Calculated properties

compound & system & method & remark & result \\
\hline
Si(111) with a monolayer of H (one on each outermost Si atom) & etch step (*Si)SiHCl2 + HF(g) + H2O(g) → *SiH + H2O(g) + SiHCl2F(g) (HF breaking the last Si-Si back bond, with H2O as the proton's relay), 1.15 nm² surface cell & HSE06-D3(BJ)//r2SCAN+rVV10 & its k-points omit Γ, so the gap may be too wide & calculated band gap of the thin slab before the reaction step, including surface states 1.85 eV; vacuum-aligned HOMO level of the starting slab -5.60 eV; E$_{LUMO}$ (slab, before reaction, vs. vacuum) -3.74 eV; calculated E$_g$ of the thin slab at the TS, surface states included 1.86 eV; calculated E$_g$ (thin slab with surface states, after the step, any gaseous product desorbed) 1.85 eV; vacuum-referenced energy of the slab's highest occupied state after reaction and desorption of any volatile product -5.29 eV \\
hydroxylated α-cristobalite SiO$_2$(101) (4.9 OH/nm², single silanols) & etch step (*O)3Si(OCH3) + HCl(g) → (*O)3SiCl + CH3OH(g) (HCl replacing OCH3), 1.63 nm² surface cell & HSE06-D3(BJ)//r2SCAN+rVV10 & - & calculated band gap of the thin slab before the reaction step, including surface states 7.31 eV; vacuum-aligned HOMO level of the starting slab -8.57 eV; E$_{LUMO}$ (slab, before reaction, vs. vacuum) -1.26 eV; calculated E$_g$ (thin slab with surface states, after the step, any gaseous product desorbed) 7.71 eV; vacuum-referenced energy of the slab's highest occupied state after reaction and desorption of any volatile product -9.14 eV; lowest unoccupied orbital energy ε$_{LUMO}$ of the slab relative to E$_{vac}$ (post-step, any volatile product removed) -1.43 eV \\